Computed values

PET-OMat-S (machine-learned potential) run on LuPt5 in P6/mmm finished: E_f = -0.6 eV atom⁻¹
DFT-r2SCAN run on NaSr₂SiI in P4mm, tetragonal finished: E_f = -0.7 eV atom⁻¹
DFT-PBEsol run on CdMg₃S₄ in P3m1, trigonal finished: E_f = -1.2 eV atom⁻¹
PET-MAD-S 1.6 (machine-learned potential) run on InAl5As6 in Pmm2 finished: E_f = -0.6 eV atom⁻¹
PET-OMat-S (machine-learned potential) run on Nb₅C₆ in P6₃/mcm, hexagonal finished: E_f = -0.1 eV atom⁻¹
DFT-PBE run on MoReS₄ in P6̄m2, hexagonal (remark: doubtful: it includes the strain energy of another functional's geometry) finished: E_f = -0.6 eV atom⁻¹
PBE+D3(BJ) run on W₃TaS₂Se₆ in Pm, monoclinic finished: E_f = -0.7 eV atom⁻¹
PET-MAD-S 1.6 (machine-learned potential) run on WMo₂ in Fmmm, orthorhombic finished: E_f = 0.0 eV atom⁻¹
DFT-PBE run on TiMoN₂ in P4/mmm, tetragonal finished: E_f = -0.9 eV atom⁻¹
TPSS run on BaSr2Ta3O9 in Cmmm (remark: doubtful: it includes the strain energy of another functional's geometry) finished: E_f = -2.9 eV atom⁻¹
PW91 run on Li₄H₃O₃Br in P2₁/m, monoclinic finished: E_f = -1.7 eV atom⁻¹
DFT-PBEsol run on Ta₃Cr₃N₄ in P4mm, tetragonal (remark: doubtful) finished: E_f = -0.9 eV atom⁻¹
MACE-MPA-0 (machine-learned potential) run on Ni₂Cu in P3̄m1, trigonal finished: E_f = 0.0 eV atom⁻¹
PBE+D3 run on Sb₂Se₂Te in R3̄m, rhombohedral finished: E_f = -0.2 eV atom⁻¹
DFT-PBE run on AuBiMo₂O₆ in Pmm2, orthorhombic (remark: doubtful: it includes the strain energy of another functional's geometry) finished: E_f = -1.3 eV atom⁻¹
MACE-MPA-0 (machine-learned potential) run on Th₂Au in I4/mcm, tetragonal finished: E_f = -0.4 eV atom⁻¹
DFT-PBE run on Hg₂ZnTe₃ in C2, monoclinic finished: E_f = -0.2 eV atom⁻¹
SevenNet-0 (machine-learned potential) run on PtNi₃Ga₄ in Cmmm, orthorhombic (remark: doubtful: it relaxed to a cell whose proportions differ from the given one's by over 8%) finished: E_f = -0.4 eV atom⁻¹
optB88-vdW run on Pd₂CrNiO₄ in P2/m, monoclinic (remark: doubtful: it includes the strain energy of another functional's geometry) finished: E_f = -1.3 eV atom⁻¹
PET-MAD-S 1.6+D3(BJ) (machine-learned potential) run on Cs₂Ba₂Cl₃Br₃ in Pmm2, orthorhombic finished: E_f = -2.5 eV atom⁻¹
PET-OMAD-S (machine-learned potential) run on SrBi₂Te₄, 2D slab finished: E_f = -0.6 eV atom⁻¹
DFT-PBEsol run on K₄Cl₃Br in R3̄m, rhombohedral finished: E_f = -2.0 eV atom⁻¹
DFT-PBEsol run on InGa₂AlP₄ in Cm, monoclinic finished: E_f = -0.4 eV atom⁻¹
PET-OMat-S (machine-learned potential) run on CrWHfN₃ in P3m1, trigonal (remark: not the ground state) finished: E_f = -0.7 eV atom⁻¹
DFT-PBEsol run on InAlAsSb in R3m, rhombohedral finished: E_f = -0.1 eV atom⁻¹
rev-vdW-DF2 run on SnSiN₂O in Cc, monoclinic (remark: doubtful: it includes the strain energy of another functional's geometry) finished: E_f = -1.0 eV atom⁻¹
PET-OMat-S (machine-learned potential) run on NaLiAg₂Te₂ in P3̄m1, trigonal finished: E_f = -0.5 eV atom⁻¹
DFT (LDA) run on Ge₅SiN₈ in R3̄m, rhombohedral (remark: doubtful: it includes the strain energy of another functional's geometry) finished: E_f = -0.5 eV atom⁻¹
DFT (LDA) run on Pb₃Se₂Te in Immm, orthorhombic (remark: doubtful: it includes the strain energy of another functional's geometry) finished: E_f = -0.4 eV atom⁻¹
DFT-PBE run on Pb2ZrSnO6 in P4mm finished: E_f = -1.9 eV atom⁻¹
SevenNet-l3i5 (machine-learned potential) run on Mg₂SiO₄ in P3̄m1, trigonal, initial structure: C2/m finished: E_f = -2.6 eV atom⁻¹ [experiment: Mg2SiO4 (Pnma): formation enthalpy = -2174 kJ/mol (298 K)]
PET-MAD-S 1.6 (machine-learned potential) run on Na4SbTaAs4 in I222 finished: E_f = -0.4 eV atom⁻¹